Relaxed structures from a DFT study of a regular Si-O bond near the interface of SiO2 on relaxed Si0.25Ge0.75(001)

They can include metastable forms and reference structures, such as a clean host or a free molecule. Learned potentials proposed many of the starting structures, and made any amorphous part.

A reaction's end (Ge70H6O72Si66), relaxed in r2SCAN:
214
Lattice="11.2212 0 0 0 11.2212 0 0.0683 0.5976 30.4881" pbc="T T T"
O 10.593 5.551 0.1
O 11.149 0.323 0.35
O 3.582 11.129 0.439
Ge 6.684 1.178 0.499
Ge 1.681 7.424 0.478
O 5.381 9.303 0.457
Si 4.803 4.823 0.71
Si 6.688 6.385 0.721
Si 0.981 1.492 0.815
Si 10.093 10.38 0.821
Si 9.644 4.492 0.889
Si 5.891 8.375 1.713
Si 2.772 0.38 1.818
Ge 5.679 2.94 1.925
Ge 2.916 5.818 1.867
Ge 8.353 0.192 2.029
Ge 0.109 8.649 1.953
Ge 11.057 3.038 2.11
Ge 8.321 5.754 2.317
Ge 4.184 1.607 3.326
Ge 1.465 4.411 3.329
Ge 4.308 7.267 3.281
Ge 7.056 9.824 3.318
Ge 1.59 10.028 3.31
Ge 9.872 7.276 3.415
Ge 9.718 1.598 3.518
Ge 7.023 4.197 3.584
Ge 0.047 0.138 4.744
Si 2.924 8.626 4.741
Ge 5.597 11.31 4.686
Si 2.837 3.01 4.752
Ge 5.578 5.749 4.787
Ge 0.039 5.789 4.773
Si 8.487 8.616 4.819
Si 8.445 2.944 4.987
Ge 1.446 1.599 6.13
Ge 1.482 7.227 6.12
Ge 7.072 7.172 6.139
Ge 7.005 1.491 6.188
Si 4.184 4.367 6.17
Si 9.869 4.385 6.2
Si 4.239 9.976 6.153
Si 9.864 9.983 6.168
Ge 2.854 0.16 7.542
Ge 5.596 2.963 7.55
Ge 5.642 8.597 7.536
Ge 0.038 2.987 7.566
Ge 2.829 5.776 7.559
Ge 8.468 5.769 7.575
Ge 0.037 8.598 7.557
Ge 8.472 11.348 7.577
Ge 4.212 1.581 9.008
Ge 9.85 1.578 8.99
Ge 7.058 4.337 8.98
Ge 1.447 4.364 9.001
Ge 4.232 7.199 8.972
Ge 9.84 7.2 9.002
Ge 1.461 9.977 8.996
Ge 7.061 9.955 8.996
Si 2.852 2.999 10.396
Si 8.477 2.973 10.378
Ge 11.224 5.743 10.399
Ge 5.618 5.755 10.373
Si 2.864 8.588 10.387
Si 8.442 8.591 10.39
Ge 0.032 11.378 10.412
Ge 5.645 11.379 10.4
Si 9.814 9.964 11.738
Ge 1.47 1.615 11.795
Ge 7.09 1.602 11.784
Si 9.829 4.331 11.774
Si 4.22 4.37 11.765
Ge 1.458 7.16 11.754
Ge 7.037 7.184 11.765
Si 4.245 9.965 11.753
Ge 8.432 5.727 13.138
Ge 11.188 8.546 13.085
Ge 2.913 11.39 13.149
Ge 11.249 3.012 13.215
Ge 5.664 3.056 13.156
Ge 2.833 5.718 13.201
Ge 5.594 8.574 13.184
Ge 8.491 11.369 13.18
Ge 1.397 9.961 14.415
Ge 4.346 1.612 14.576
Ge 9.849 1.605 14.632
Ge 9.842 7.091 14.55
Ge 4.147 7.188 14.632
Ge 7.09 9.925 14.573
Ge 1.454 4.347 14.728
Ge 7.01 4.463 14.674
Si 8.513 8.531 15.924
Si 2.671 8.598 15.913
Si 2.892 2.877 16.047
Si 8.436 3.024 15.983
Ge 0.089 11.351 15.95
Ge 5.764 11.371 15.995
Ge 11.248 5.824 16.138
Ge 5.58 5.92 16.132
Ge 3.777 10.373 17.026
Si 2.047 0.862 17.123
Si 10.313 9.516 17.102
Si 7.226 1.554 17.336
Si 0.841 7.848 17.255
Si 4.288 4.3 17.377
Si 7.068 7.391 17.424
Ge 9.909 4.211 17.489
H 10.929 3.166 17.968
O 8.435 0.903 18.274
O 7.753 6.284 18.39
Si 5.562 2.666 18.545
O 3.346 5.11 18.499
O 6.489 8.549 18.454
H 3.977 10.014 18.494
O 9.891 9.932 18.645
O 1.871 0.805 18.785
O 1.026 7.744 18.908
O 4.384 1.6 18.98
Si 8.892 5.509 19.232
Si 9.011 11.08 19.37
O 0.928 5.253 19.608
Si 2.94 1.598 19.712
Si 2.41 4.646 19.74
O 2.301 3.063 19.8
O 9.96 6.613 19.776
O 6.231 3.183 19.929
Si 6.651 9.163 19.948
Si 0.342 6.721 19.963
O 7.703 10.384 20.032
O 9.969 0.61 20.461
O 8.158 4.845 20.526
O 5.207 9.697 20.488
H 10.931 3.172 20.963
Si 6.713 4.279 20.994
O 5.587 5.441 21.04
O 7.146 8.014 20.998
O 3.177 1.029 21.191
O 2.991 5.12 21.161
O 3.956 7.518 21.263
O 0.686 7.148 21.478
H 10.835 3.456 21.642
Si 4.224 5.985 21.703
Si 4.411 8.999 21.726
Si 10.552 11.461 21.938
O 10.066 9.936 22.148
O 3.121 9.845 22.184
O 0.941 11.468 22.19
O 6.849 3.517 22.4
Si 2.55 11.359 22.373
Si 6.931 8 22.608
O 5.526 8.784 22.913
O 9.868 1.206 23.032
Si 0.511 6.897 23.061
O 6.904 6.485 23.158
O 4.226 5.839 23.313
O 11.04 5.472 23.38
O 8.135 8.703 23.378
Si 9.666 9.141 23.484
O 10.733 7.974 23.707
O 3.092 0.649 23.812
O 1.933 7.007 23.808
Si 6.56 3.068 23.918
O 5.175 2.256 24.059
O 9.853 3.448 24.333
Si 9.311 1.948 24.351
O 7.701 2.017 24.364
Si 3.214 6.311 24.489
Si 10.143 4.985 24.637
Si 7.182 5.934 24.661
O 6.564 4.436 24.808
O 8.784 5.84 24.83
O 9.703 10.073 24.766
Si 4.075 1.39 24.869
O 2.8 5.014 25.344
O 3.94 7.392 25.441
O 9.797 1.22 25.715
O 3.176 2.436 25.701
O 6.54 7.005 25.708
O 4.766 11.591 25.939
O 10.982 5.125 26.004
Si 10.235 10.913 25.996
O 0.628 10.805 26.115
Si 3.217 3.88 26.405
Si 5.199 7.601 26.438
O 5.228 9.167 26.866
O 4.66 4.19 27.061
Si 4.519 10.595 27.211
O 9.59 10.286 27.344
O 2.912 10.445 27.375
Si 1.431 11.041 27.508
O 2.189 3.861 27.627
Si 10.738 5.083 27.592
O 1.336 1.39 27.832
O 5.013 6.715 27.782
O 9.234 5.593 27.937
O 10.948 3.569 28.172
Si 5.244 5.163 28.206
O 6.807 4.763 28.325
O 0.587 6.111 28.26
Si 1.187 2.882 28.404
O 5.051 11.178 28.647
Si 10.303 9.755 28.694
O 0.643 10.229 28.669
O 10.339 8.158 28.885
Si 8.076 5.438 29.053
Si 0.188 7.084 29.499
O 4.525 4.966 29.642
H 7.44 2.324 29.743
O 7.54 6.838 29.724
O 9.496 10.406 29.928
O 1.581 2.86 29.964
O 8.674 4.483 30.24
Si 5.108 11.347 30.284
H 2.754 9.044 30.436

A reaction's end (Ge70H6O72Si66), relaxed in r2SCAN:
214
Lattice="11.2212 0 0 0 11.2212 0 0.0683 0.5976 30.4881" pbc="T T T"
O 10.584 5.557 0.111
O 11.128 0.348 0.346
O 3.549 11.14 0.449
Ge 6.659 1.166 0.506
Ge 1.657 7.44 0.465
O 5.331 9.299 0.516
Si 4.786 4.796 0.704
Si 6.663 6.366 0.701
Si 0.955 1.518 0.823
Si 10.074 10.402 0.823
Si 9.633 4.494 0.889
Si 5.886 8.352 1.732
Si 2.745 0.398 1.826
Ge 2.9 5.821 1.846
Ge 5.672 2.936 1.939
Ge 0.097 8.666 1.947
Ge 8.339 0.201 2.04
Ge 11.038 3.051 2.13
Ge 8.302 5.76 2.305
Ge 4.173 1.609 3.334
Ge 1.462 4.421 3.326
Ge 4.298 7.252 3.281
Ge 7.055 9.819 3.324
Ge 1.58 10.037 3.312
Ge 9.862 7.282 3.403
Ge 9.705 1.604 3.531
Ge 7.021 4.2 3.587
Ge 0.045 0.148 4.748
Ge 5.596 0.091 4.685
Si 2.924 8.633 4.735
Si 2.837 3.023 4.753
Ge 0.037 5.803 4.766
Ge 5.576 5.751 4.79
Si 8.492 8.623 4.821
Si 8.444 2.958 4.996
Ge 1.448 1.612 6.129
Ge 1.483 7.239 6.115
Ge 7.074 7.182 6.135
Ge 7.004 1.499 6.187
Si 4.187 4.375 6.174
Si 9.875 4.4 6.2
Si 4.241 9.982 6.151
Si 9.869 9.992 6.169
Ge 2.864 0.176 7.537
Ge 5.652 8.61 7.534
Ge 0.048 3.005 7.566
Ge 5.605 2.975 7.55
Ge 2.835 5.792 7.556
Ge 8.476 5.788 7.572
Ge 0.047 8.614 7.555
Ge 8.48 11.363 7.575
Ge 4.223 1.596 9.006
Ge 9.863 1.595 8.986
Ge 1.459 4.382 9.002
Ge 7.072 4.353 8.973
Ge 4.244 7.213 8.968
Ge 9.852 7.218 8.999
Ge 1.475 9.993 8.991
Ge 7.074 9.97 8.993
Si 2.871 3.02 10.393
Si 8.5 3 10.37
Ge 5.636 5.772 10.367
Ge 11.238 5.765 10.398
Si 2.882 8.608 10.379
Si 8.462 8.613 10.39
Ge 0.053 11.399 10.406
Ge 5.667 11.402 10.394
Ge 1.477 7.183 11.747
Si 4.267 9.985 11.739
Si 9.839 9.988 11.734
Ge 1.492 1.639 11.79
Ge 7.115 1.635 11.771
Si 4.242 4.391 11.764
Si 9.85 4.354 11.777
Ge 7.061 7.197 11.757
Ge 8.456 5.75 13.144
Ge 11.214 8.569 13.084
Ge 2.943 11.414 13.134
Ge 0.063 3.043 13.216
Ge 5.699 3.087 13.154
Ge 2.851 5.743 13.194
Ge 5.618 8.594 13.162
Ge 8.528 11.419 13.161
Ge 1.43 9.993 14.401
Ge 7.131 9.955 14.516
Ge 4.385 1.632 14.561
Ge 9.887 1.642 14.636
Ge 9.876 7.109 14.552
Ge 4.167 7.219 14.612
Ge 1.485 4.379 14.739
Ge 7.036 4.488 14.692
Si 2.699 8.63 15.897
Si 8.552 8.595 15.875
Ge 0.147 11.392 15.944
Si 2.947 2.901 16.041
Si 8.491 3.067 16.006
Ge 5.796 11.358 15.957
Ge 5.602 5.981 16.128
Ge 0.051 5.845 16.161
Ge 3.823 10.386 17.022
Si 2.113 0.892 17.128
Si 10.349 9.562 17.079
Si 7.231 1.561 17.279
Si 0.888 7.879 17.257
Si 4.286 4.383 17.378
Si 7.108 7.476 17.369
Ge 9.943 4.247 17.558
H 10.965 3.185 18.002
O 7.888 6.343 18.203
O 8.34 1.043 18.435
Si 5.569 2.724 18.448
O 3.265 5.094 18.472
O 6.56 8.585 18.46
H 4.052 10.039 18.489
O 9.874 10.038 18.584
O 1.963 0.818 18.787
O 1.161 7.765 18.896
O 4.441 1.745 19.106
Si 8.934 5.672 19.231
Si 9.019 11.132 19.401
O 0.912 5.276 19.669
O 10.037 6.798 19.652
Si 2.961 1.632 19.772
H 7.356 2.48 19.815
O 6.616 3.116 19.782
Si 2.389 4.646 19.769
O 2.244 3.061 19.868
Si 0.402 6.79 19.952
Si 6.71 9.158 19.972
O 7.749 10.391 20.076
O 10.015 0.617 20.482
O 8.148 5.242 20.549
O 5.264 9.679 20.505
O 5.684 5.263 20.862
O 7.219 8.004 21.003
O 3.058 5.127 21.135
O 3.209 0.986 21.213
Si 6.999 4.196 21.178
O 4.154 7.432 21.263
H 8.141 3.228 21.48
O 0.707 7.205 21.474
Si 4.403 5.86 21.635
Si 4.505 8.931 21.743
Si 10.602 11.438 21.955
O 3.195 9.767 22.182
O 10.05 9.938 22.173
O 0.993 11.364 22.17
Si 2.601 11.274 22.378
O 6.179 3.589 22.489
Si 7.006 7.938 22.612
O 5.63 8.769 22.932
O 9.999 1.231 23.046
Si 0.569 6.889 23.053
O 6.914 6.413 23.15
O 11.01 5.504 23.346
O 4.336 5.727 23.258
O 8.251 8.543 23.398
Si 9.737 9.109 23.515
O 2.012 6.854 23.749
O 10.902 8.036 23.749
O 3.113 0.566 23.825
Si 6.44 3.07 23.971
O 7.701 2.065 24.114
Si 9.296 1.977 24.293
O 5.16 2.196 24.368
O 9.868 3.463 24.37
Si 3.3 6.163 24.417
Si 10.155 5.007 24.628
Si 7.2 5.913 24.682
O 8.805 5.869 24.836
O 9.694 10.052 24.789
O 6.632 4.408 24.898
Si 4.013 1.27 24.978
O 2.912 4.853 25.275
O 3.963 7.271 25.39
O 9.645 1.22 25.691
O 6.555 6.997 25.715
O 3.053 2.269 25.81
O 11.004 5.161 25.991
Si 10.157 10.944 26.011
O 4.696 11.429 25.998
O 0.554 10.895 26.163
Si 3.209 3.756 26.414
Si 5.172 7.497 26.436
O 5.121 9.035 26.956
O 4.656 3.991 27.105
Si 4.434 10.475 27.282
O 9.515 10.305 27.36
O 2.822 10.39 27.446
O 2.158 3.878 27.616
Si 10.726 5.102 27.575
Si 1.367 11.055 27.56
O 4.975 6.552 27.736
O 1.323 1.394 27.938
O 9.211 5.587 27.919
O 10.929 3.589 28.163
Si 5.234 5.023 28.203
O 6.81 4.676 28.331
O 0.553 6.141 28.259
Si 1.166 2.913 28.428
Si 10.223 9.762 28.708
O 0.56 10.233 28.698
O 5 11.094 28.689
O 10.268 8.165 28.908
Si 8.062 5.402 29.039
Si 0.146 7.104 29.5
H 7.413 2.309 29.748
O 4.529 4.873 29.654
O 7.502 6.799 29.702
O 1.545 2.933 29.994
O 9.436 10.422 29.952
O 8.68 4.471 30.236
Si 5.072 11.326 30.312
H 2.732 9.056 30.422

A reaction's end (Ge70H6O72Si66), relaxed in r2SCAN:
214
Lattice="11.2212 0 0 0 11.2212 0 0.0683 0.5976 30.4881" pbc="T T T"
O 10.584 5.565 0.102
O 11.144 0.321 0.351
O 3.58 11.13 0.438
Ge 6.681 1.178 0.499
Ge 1.679 7.428 0.479
O 5.377 9.304 0.461
Si 4.803 4.821 0.709
Si 6.687 6.385 0.719
Si 0.976 1.491 0.808
Si 10.089 10.377 0.823
Si 9.642 4.497 0.886
Si 5.89 8.374 1.715
Si 2.768 0.382 1.816
Ge 5.677 2.94 1.927
Ge 2.914 5.818 1.865
Ge 8.35 0.191 2.029
Ge 0.106 8.648 1.956
Ge 11.057 3.04 2.105
Ge 8.317 5.754 2.317
Ge 4.18 1.607 3.326
Ge 1.464 4.411 3.327
Ge 4.306 7.266 3.281
Ge 7.054 9.823 3.32
Ge 1.588 10.03 3.31
Ge 9.868 7.275 3.416
Ge 9.717 1.599 3.515
Ge 7.02 4.196 3.586
Ge 0.044 0.139 4.743
Si 2.922 8.626 4.74
Ge 5.594 11.309 4.686
Si 2.835 3.01 4.752
Ge 5.575 5.749 4.788
Ge 0.037 5.788 4.773
Si 8.485 8.615 4.821
Si 8.444 2.944 4.986
Ge 1.443 1.599 6.13
Ge 1.48 7.226 6.119
Ge 7.069 7.171 6.14
Ge 7.003 1.49 6.186
Si 4.182 4.366 6.17
Si 9.867 4.384 6.2
Si 4.236 9.975 6.153
Si 9.863 9.983 6.167
Ge 2.852 0.16 7.542
Ge 5.595 2.962 7.55
Ge 5.64 8.596 7.537
Ge 0.036 2.986 7.567
Ge 2.826 5.775 7.56
Ge 8.466 5.768 7.575
Ge 0.035 8.597 7.556
Ge 8.469 11.347 7.577
Ge 4.21 1.58 9.008
Ge 9.847 1.577 8.99
Ge 7.056 4.335 8.98
Ge 1.444 4.363 9.002
Ge 4.23 7.198 8.972
Ge 9.838 7.199 9.002
Ge 1.459 9.976 8.996
Ge 7.059 9.954 8.996
Si 2.85 2.997 10.396
Si 8.475 2.971 10.379
Ge 11.22 5.742 10.401
Ge 5.616 5.754 10.373
Si 2.862 8.587 10.387
Si 8.44 8.59 10.391
Ge 0.029 11.376 10.411
Ge 5.643 11.378 10.401
Si 9.812 9.963 11.738
Ge 1.468 1.612 11.794
Ge 7.089 1.6 11.786
Si 9.825 4.33 11.775
Si 4.218 4.369 11.765
Ge 1.456 7.158 11.754
Ge 7.035 7.182 11.765
Si 4.244 9.963 11.753
Ge 8.427 5.726 13.141
Ge 11.186 8.545 13.085
Ge 2.912 11.387 13.148
Ge 11.246 3.009 13.214
Ge 5.662 3.055 13.158
Ge 2.831 5.717 13.2
Ge 5.593 8.572 13.185
Ge 8.489 11.367 13.182
Ge 1.396 9.96 14.415
Ge 4.346 1.607 14.575
Ge 9.847 1.602 14.633
Ge 9.84 7.089 14.55
Ge 4.145 7.187 14.631
Ge 7.09 9.92 14.576
Ge 1.453 4.343 14.725
Ge 7.004 4.463 14.679
Si 8.514 8.527 15.93
Si 2.669 8.597 15.913
Si 2.89 2.872 16.043
Si 8.433 3.023 15.983
Ge 0.089 11.348 15.951
Ge 5.763 11.367 15.995
Ge 11.246 5.819 16.133
Ge 5.57 5.922 16.139
Ge 3.776 10.37 17.029
Si 2.047 0.861 17.125
Si 10.317 9.513 17.107
Si 7.222 1.553 17.336
Si 0.842 7.837 17.253
Si 4.273 4.299 17.38
Si 7.065 7.389 17.428
Ge 9.908 4.21 17.487
H 10.929 3.166 17.967
O 8.432 0.905 18.277
O 7.741 6.272 18.392
Si 5.558 2.67 18.543
O 3.303 5.087 18.494
O 6.501 8.552 18.46
H 3.978 10.013 18.498
O 9.902 9.941 18.649
O 1.869 0.808 18.787
O 1.037 7.714 18.903
O 4.376 1.612 18.984
Si 8.891 5.508 19.229
Si 9.02 11.088 19.373
Si 2.936 1.592 19.723
O 0.899 5.231 19.658
O 2.285 3.051 19.847
Si 2.389 4.634 19.755
O 9.952 6.624 19.765
O 6.247 3.177 19.921
Si 0.333 6.719 19.969
Si 6.666 9.165 19.954
O 7.717 10.386 20.04
O 9.981 0.627 20.457
O 8.17 4.838 20.527
O 5.223 9.698 20.496
Si 6.723 4.272 20.99
O 5.593 5.429 21.031
O 7.161 8.011 21.001
O 3.188 1.004 21.19
O 2.995 5.128 21.159
O 3.979 7.514 21.263
O 0.671 7.177 21.476
Si 4.236 5.981 21.701
Si 4.43 8.994 21.732
Si 10.563 11.473 21.935
O 3.135 9.827 22.193
O 10.03 9.966 22.155
O 0.951 11.434 22.185
O 6.852 3.509 22.395
Si 2.561 11.34 22.378
Si 6.944 7.986 22.61
H 1.828 3.288 22.715
O 5.545 8.779 22.918
O 9.921 1.257 23.02
Si 0.51 6.925 23.061
O 6.9 6.468 23.153
H 1.476 3.026 23.314
O 4.235 5.829 23.312
O 11.001 5.519 23.37
O 8.156 8.661 23.389
Si 9.667 9.16 23.494
O 10.781 8.037 23.724
O 3.105 0.628 23.816
O 1.94 6.99 23.792
Si 6.572 3.056 23.914
O 5.19 2.239 24.058
O 7.722 2.009 24.347
Si 9.335 1.97 24.345
O 9.85 3.478 24.347
Si 3.217 6.301 24.483
Si 10.136 5.016 24.639
Si 7.174 5.928 24.662
O 6.575 4.422 24.806
O 8.774 5.861 24.85
O 9.665 10.105 24.768
Si 4.086 1.38 24.868
O 2.809 5.008 25.344
O 3.93 7.392 25.435
O 9.824 1.244 25.71
O 3.186 2.429 25.696
O 6.522 6.996 25.704
O 4.777 11.586 25.943
O 10.989 5.159 25.998
Si 10.231 10.928 25.995
O 0.624 10.791 26.107
Si 3.226 3.871 26.402
Si 5.186 7.595 26.436
O 5.221 9.16 26.869
O 4.667 4.178 27.061
Si 4.518 10.591 27.212
O 9.587 10.308 27.347
O 2.91 10.448 27.368
Si 1.428 11.039 27.498
O 2.195 3.855 27.621
Si 10.742 5.096 27.586
O 1.324 1.391 27.812
O 5 6.707 27.779
O 9.238 5.602 27.936
O 10.948 3.576 28.152
Si 5.245 5.159 28.204
O 6.811 4.769 28.319
O 0.592 6.112 28.267
Si 1.182 2.881 28.39
O 5.049 11.172 28.649
Si 10.302 9.762 28.691
O 0.642 10.235 28.666
O 10.342 8.164 28.872
Si 8.079 5.444 29.05
Si 0.186 7.092 29.499
O 4.53 4.958 29.642
H 7.438 2.326 29.744
O 7.54 6.842 29.723
O 9.495 10.401 29.93
O 1.57 2.853 29.951
O 8.676 4.487 30.235
Si 5.106 11.346 30.286
H 2.752 9.049 30.44

A reaction's end (Ge70H6O72Si66), relaxed in r2SCAN:
214
Lattice="11.2212 0 0 0 11.2212 0 0.0683 0.5976 30.4881" pbc="T T T"
O 10.632 5.506 0.126
O 11.166 0.367 0.332
Ge 6.662 1.183 0.493
Ge 1.692 7.436 0.498
O 5.353 9.315 0.465
O 3.553 11.141 0.454
Si 4.801 4.824 0.716
Si 6.677 6.397 0.73
Si 10.095 10.421 0.769
Si 0.974 1.533 0.869
Si 9.634 4.488 0.907
Si 5.878 8.384 1.714
Si 2.76 0.392 1.843
Ge 5.677 2.945 1.931
Ge 2.915 5.817 1.875
Ge 0.097 8.677 1.928
Ge 8.351 0.198 2.007
Ge 11.023 3.042 2.165
Ge 8.316 5.77 2.321
Ge 4.189 1.611 3.336
Ge 1.464 4.413 3.338
Ge 4.309 7.263 3.287
Ge 7.063 9.827 3.306
Ge 1.58 10.03 3.313
Ge 9.877 7.29 3.404
Ge 9.697 1.58 3.541
Ge 7.029 4.198 3.585
Si 2.921 8.623 4.738
Ge 5.606 11.309 4.682
Ge 0.045 0.133 4.754
Si 2.841 3.011 4.757
Ge 5.584 5.747 4.789
Ge 0.042 5.8 4.77
Si 8.491 8.619 4.813
Si 8.439 2.942 4.997
Ge 1.453 1.595 6.131
Ge 1.488 7.224 6.122
Ge 7.082 7.17 6.134
Si 4.247 9.971 6.144
Ge 7.006 1.484 6.192
Si 4.194 4.362 6.171
Si 9.877 4.384 6.194
Si 9.869 9.975 6.172
Ge 2.867 0.153 7.537
Ge 5.651 8.591 7.53
Ge 0.048 2.986 7.562
Ge 5.604 2.953 7.551
Ge 2.838 5.77 7.556
Ge 8.479 5.766 7.569
Ge 0.045 8.591 7.557
Ge 8.48 11.344 7.576
Ge 4.228 1.567 9.008
Ge 9.867 1.569 8.982
Ge 7.077 4.325 8.969
Ge 1.465 4.353 8.999
Ge 4.246 7.187 8.965
Ge 9.858 7.186 9.001
Ge 7.075 9.944 8.99
Ge 1.479 9.964 8.989
Si 2.87 2.982 10.391
Si 8.504 2.969 10.367
Ge 0.028 5.733 10.399
Ge 5.631 5.734 10.357
Si 2.879 8.572 10.38
Si 8.459 8.579 10.382
Ge 0.053 11.366 10.4
Ge 5.664 11.364 10.399
Ge 7.057 7.156 11.739
Si 4.263 9.939 11.744
Si 9.843 9.947 11.724
Ge 1.497 1.591 11.786
Ge 7.118 1.599 11.765
Si 9.869 4.313 11.77
Si 4.235 4.355 11.758
Ge 1.481 7.146 11.763
Ge 5.688 3.043 13.139
Ge 8.467 5.716 13.111
Ge 11.209 8.533 13.093
Ge 2.93 11.358 13.141
Ge 8.533 11.372 13.146
Ge 0.08 2.996 13.215
Ge 2.855 5.697 13.211
Ge 5.605 8.526 13.157
Ge 1.426 9.934 14.435
Ge 4.371 1.584 14.543
Ge 7.124 9.897 14.478
Ge 9.908 1.579 14.616
Ge 7.05 4.455 14.635
Ge 9.86 7.066 14.551
Ge 4.175 7.152 14.649
Ge 1.496 4.321 14.76
Si 8.47 3.003 15.919
Si 2.68 8.548 15.938
Si 8.534 8.563 15.871
Ge 5.778 11.29 15.899
Ge 0.146 11.346 15.98
Si 2.975 2.845 16.064
Ge 5.661 5.906 16.128
Ge 11.244 5.783 16.156
Ge 3.822 10.325 17.009
Si 10.337 9.499 17.087
Si 2.128 0.839 17.153
Si 7.266 1.456 17.171
Si 0.829 7.804 17.285
Si 4.427 4.249 17.38
Si 7.101 7.467 17.391
Ge 9.881 4.167 17.497
H 10.892 3.115 17.982
O 8.507 0.891 18.16
O 7.942 6.432 18.292
O 3.452 5.104 18.431
Si 5.725 2.547 18.51
O 6.481 8.562 18.465
H 4.069 9.99 18.472
O 9.877 9.88 18.634
O 2.013 0.768 18.82
O 0.947 7.698 18.945
O 4.534 1.577 19.084
Si 8.844 5.489 19.227
Si 9.019 11.073 19.299
O 1.013 5.188 19.516
Si 3.055 1.605 19.743
H 7.708 2.331 19.712
O 2.415 3.065 19.726
Si 2.519 4.646 19.677
O 6.824 2.71 19.809
H 5.244 4.081 19.908
O 9.983 6.42 19.917
Si 6.639 9.228 19.942
O 7.655 10.485 19.944
Si 0.365 6.594 19.985
O 9.948 0.638 20.393
O 7.882 4.899 20.386
O 5.187 9.745 20.479
Si 6.38 4.405 20.835
O 7.21 8.172 21.037
O 3.085 5.139 21.093
O 5.633 5.833 21.236
O 3.757 7.657 21.236
O 3.221 1.133 21.263
O 0.779 6.915 21.508
Si 4.146 6.165 21.723
Si 4.348 9.08 21.71
Si 10.537 11.493 21.877
O 10.119 9.948 22.081
O 0.919 11.581 22.12
O 6.412 3.542 22.202
O 3.093 9.956 22.2
Si 2.514 11.457 22.396
Si 6.937 8.165 22.642
O 5.452 8.803 22.892
O 9.805 1.224 22.954
Si 0.363 6.734 23.056
O 7.085 6.68 23.228
O 4.031 6.038 23.328
O 10.972 5.28 23.425
O 10.341 7.698 23.36
O 8.035 9.075 23.401
Si 9.645 9.13 23.384
Si 6.365 3.152 23.754
O 2.963 0.707 23.876
O 1.664 7.025 23.983
O 7.598 2.166 24.076
O 5.048 2.29 24.076
Si 9.161 1.891 24.279
O 9.887 3.279 24.583
O 6.404 4.52 24.635
Si 3.042 6.388 24.555
Si 10.101 4.856 24.728
Si 7.147 5.962 24.668
O 10.15 9.824 24.719
Si 3.982 1.426 24.915
O 8.713 5.663 24.945
O 2.748 5.029 25.367
O 3.802 7.438 25.522
O 9.353 0.929 25.565
O 6.444 6.997 25.721
O 3.109 2.459 25.791
Si 10.19 10.831 25.946
O 4.714 11.615 25.945
O 10.985 5.131 26.046
O 0.536 11.155 26.189
Si 3.195 3.924 26.445
Si 5.115 7.617 26.46
O 5.169 9.188 26.873
O 4.664 4.234 27.045
Si 4.453 10.614 27.209
O 9.577 10.116 27.267
O 2.841 10.48 27.337
Si 10.752 5.108 27.633
Si 1.398 11.15 27.557
O 2.223 3.94 27.716
O 4.969 6.744 27.821
O 9.248 5.615 27.976
O 1.451 1.448 28.058
O 10.98 3.602 28.234
Si 5.238 5.19 28.21
O 6.807 4.803 28.313
O 0.594 6.159 28.274
Si 1.235 2.968 28.519
O 0.604 10.236 28.634
Si 10.278 9.734 28.673
O 4.982 11.185 28.654
O 10.317 8.161 28.992
Si 8.072 5.458 29.067
Si 0.195 7.087 29.545
H 7.411 2.333 29.734
O 4.537 4.954 29.651
O 7.535 6.857 29.738
O 9.484 10.483 29.864
O 1.59 3.007 30.087
O 8.654 4.495 30.258
Si 5.071 11.355 30.287
H 2.761 9.048 30.437
